Task: estimate the DD-PBE0 on HSE06 geometries result for a defect pair of Sc on the Al site and Y on the Al site in 2H-AlN (charge -1, spin 1/2, about C1 symmetry, nucleus: Al with 4 N at 1.87 to 1.90 Å, 5.31 Å from the atom with the most spin).
Answer: quadrupole coupling eQVzz/h of ²⁷Al 2.37 MHz and net spin on the atom (in its Voronoi cell) 0.007 electrons

Q: What does HSE06 hybrid DFT give for a defect pair of Ga on the Al site and a vacancy on the O sublattice in alpha-Al2O3 (charge +1, spin 1/2, about C1 symmetry, nucleus: Al with 5 O at 1.83 to 1.94 Å, 3.3 Å from the atom with the most spin) (remark: this charge is never the stable one)?
A: The quadrupole coupling eQVzz/h of ²⁷Al is 8.42 MHz, the field-gradient asymmetry η is 0.25, the net spin on the atom (in its Voronoi cell) is 0.149 electrons, the net s spin on the atom (in its PAW sphere) is 0.008 electrons, the net p spin on the atom (in its PAW sphere) is 0.017 electrons and the net d spin on the atom (in its PAW sphere) is 0.008 electrons.